Calculated properties

Within the study of a defect (r2SCAN, against HSE06's band edges), a copper vacancy in GaBe2CuTe4 in I-42m, No. 121 is found to have an E_form (mid-gap Fermi level, growth conditions favoring the defect) of -0.15 eV.
Within r²SCAN, ThRuTe in F-43m is found to have a B0 of 122 GPa.
Within GGA-PBEsol, Cu2PdLa4Si3HCl in R3m, No. 160 is found to have a total magnetic moment per atom of 0.00 μB per atom.
tricarbon disulfide in Cmce, No. 64 was studied in the study of doping limits (r2SCAN+rVV10, against HSE06's band edges), where its n-type pinning energy below the CBM equals 1.53 eV.
HfSr2SiO6 in Fm-3m, No. 225 was studied in r²SCAN, where its mass density equals 6.85 g/cm^3, its E_compound − E_competing phases equals 80 meV atom⁻¹ and its cohesive energy equals 6.55 eV atom⁻¹.
MnAg2TeO6 in P-31c, No. 163 was studied in r2SCAN+U+rVV10 (remark: the magnetic order is undecided), where its maximum local magnetic moment equals 2.65 μB, its spontaneous magnetization equals 0.00 T and its energy advantage of parallel spin alignment over the best alternative arrangement equals 0.0 meV per magnetic atom.
The (110) surface of TlNbO3 in Fd-3m was studied in GGA-PBEsol, where its E_surf equals 0.83 J m⁻².
Within r2SCAN+U, Fe9O14 in P21/c, No. 14 (element: O, face: (0 1 1)) is found to have a surface oxygen vacancy formation energy of 0.32 eV.
Sn4HfO10 in Pmma, No. 51 was studied in r²SCAN, where its B0 equals 211 GPa.
The (210) surface of HgZn3O4 in Pmn21 was studied in r²SCAN, where its E_surf equals 0.86 J m⁻².
Within r²SCAN, Ir2TaLi in Fm-3m, No. 225 is found to have a total magnetic moment per atom of 0.00 μB per atom.
Within r²SCAN, cubic Laves phase Co2Y is found to have a total magnetic moment per atom of 0.67 μB per atom. Measurements on Co2Y (amorphous) find a saturation moment per atom of 1.07 μB (approximate, moment per Co atom).
Within r2SCAN+rVV10, a neutral antimony vacancy in SbCNS3F6 in P-1, No. 2 is found to have a ΔM_tot per vacancy of -3.6 μB.
Within r²SCAN, Zr6ON6 in R3m is found to have a weighted surface energy of the Wulff shape of 1.10 J m⁻², a Wulff shape flatness of 2.78 and an E_f of a 5 nm nanoparticle of -1.901 eV atom⁻¹.
TlDy15O25 in P1, No. 1 was studied in r²SCAN (remark: 4f levels left out), where its theoretical E_gap equals 3.03 eV.
Within r²SCAN, Al2AcLa2N3 in I4/mmm, No. 139 is found to have a modulus of rigidity of 35 GPa and an E-modulus of 95 GPa.